Formula; Symmetry; Theory; Result
Sc3HfHgB7; P-3m1; DFT (r2SCAN); "energy above the convex hull of competing phases 20 meV/atom; DOS at the Fermi level 0.31 per eV per atom"
(CO2)2(SO3); C2; r2SCAN+rVV10; "rigidity modulus 5 GPa; E-modulus 12 GPa"